{"formula": "chalcopyrite ZnGeSb2", "xc": "HSE06 hybrid DFT", "calculated Eg^dir [eV]": 0.60}
{"formula": "CuSi3P4", "sg": "I-42m, no. 121", "xc": "r2SCAN meta-GGA", "E_form [eV per atom]": -0.17}
{"formula": "cinnabar-type mercury(II) selenide", "xc": "HSE06 hybrid DFT", "calculated Eg^dir [eV]": 1.49, "observed": "HgSe (F-43m): band gap 0.0 eV (zero-gap material)"}
{"formula": "Heusler Co2VSi", "xc": "r2SCAN meta-GGA", "atomic volume [Å^3/atom]": 11.2}
{"formula": "argentic oxide", "sg": "P2/m, no. 10", "xc": "r2SCAN meta-GGA", "magnetic moment per atom [μB per atom]": 0.04}
{"formula": "NaMgSb", "sg": "P4/nmm, no. 129", "xc": "GW (G₀W₀@r²SCAN)", "calculated band-gap energy [eV]": 2.12}
{"formula": "YCuSi", "sg": "P6_3/mmc, no. 194", "xc": "anisotropic Eliashberg theory in PBEsol", "critical temperature within the anisotropic Migdal–Eliashberg formalism [K]": 0.1}
{"formula": "Ni3CoO4", "sg": "Cmmm", "xc": "r²SCAN+U", "maximum local moment m_max [μ_B]": 2.58, "magnetization [T]": 0.16, "energy advantage of parallel spin alignment over the best alternative arrangement [meV per magnetic atom]": -98}